First-principles data

ZrOsB in P-62m; r2SCAN meta-GGA; E_form: -0.7 eV/atom
Zr2Sn3Te2 in No. 63; r²SCAN+rVV10; E_form: -0.6 eV/atom
Zr5CN4 in No. 63; r2SCAN meta-GGA; E_form: -1.8 eV/atom
Al47PbSi16 in No. 139; r2SCAN meta-GGA; E_form: 0.2 eV/atom
CoGe4As2 in No. 164; r2SCAN meta-GGA; E_form: 0.1 eV/atom
Ca2P2O7 in No. 15; r²SCAN+rVV10; E_form: -3.0 eV/atom; vs measured: Ca2P2O7 (β, P41): formation enthalpy = -798 kcal/mol (298 K)
CsTi24Ta6Ga9C18O6 in No. 189; r2SCAN meta-GGA; E_form: -1.2 eV/atom
BiSbS3 in No. 62; r²SCAN+rVV10; E_form: -0.4 eV/atom